cubic Sc2OsRh (Fm-3m, #225) by r2SCAN → V/N 16.4 Å³ per atom
monoclinic Sr2MnTaO6 (C2/m, #12) by r2SCAN+U → computed band gap Eg 1.08 eV
ThPtSi (P-6m2) by r2SCAN → theoretical density 11.84 g/cm3, decomposition energy (negative if stable) 19 meV per atom, cohesive energy 6.66 eV atom⁻¹, density of states at the Fermi energy 0.61 per eV per atom
tetragonal ordered In0.5Al0.5Sb (P-4m2, #115) by HSE06 with spin-orbit coupling where it matters, over all directions → average electron effective mass 0.11 mₑ
K2NaMnO4 (Fddd) by Boltzmann equation in r2SCAN+U → mean relative phonon linewidth at 300 K (BTE, r2SCAN+U) 19.99 %
monoclinic V6SiC3 (P2_1/m, #11) by r2SCAN → V/N 10.8 Å³ per atom
monoclinic Ba4In2O7(100) slab (P2_1/c, #14) by r2SCAN → VBM depth below vacuum 4.90 eV
L21 Fe2TiSi by r2SCAN → ΔEf -0.53 eV atom⁻¹